Calculated properties

The (101) facet of tetragonal Co₄Cu intermetallic (space group #87) (t_film = 8.9 Å) was studied in GAM, where its work function equals 4.0 eV.